Computed values

crystal & method & remark & thermochemical threshold at 0 K [eV] \\
\hline
gas-phase dissociative electron attachment e⁻ + IrCp(CO)(PH3) → Ir(CO)(PH3) + Cp⁻ & ωB97M-V//ωB97X-D3(BJ) & not checked against measurements & 2.04 \\